Simulation summary

1. m-zirconium dioxide, yttrium-tantalum pair (Y_Zr–Ta_Zr), charge -1, spin 1/2, about C1 symmetry, nucleus: Zr with 7 O at 2.05 to 2.28 Å, 3.43 Å from the atom with the most spin: r2SCAN on HSE06 geometries (remark: hardly checked against measurements for such a metal; the isotropic part is numerically unsure by about 3 MHz; the isotropic part lacks core polarization; in a test radical the isotropic part was over 25% off the all-electron value) isotropic ⁹¹Zr hyperfine coupling a -10.2 MHz
2. ordered Hf0.5Zr0.5O2 (space group Pc), yttrium-tungsten pair (Y_Hf–W_Hf), polar orthorhombic phase, Hf and Zr in alternate (001) planes, charge -1, spin 1, about C1 symmetry, nucleus: Zr with 7 O at 2.05 to 2.24 Å, 3.43 Å from the atom with the most spin: HSE06 hybrid DFT (remark: hardly checked against measurements for such a metal; the isotropic part is numerically unsure by about 3 MHz; the isotropic part lacks core polarization) isotropic ⁹¹Zr hyperfine coupling a -7.98 MHz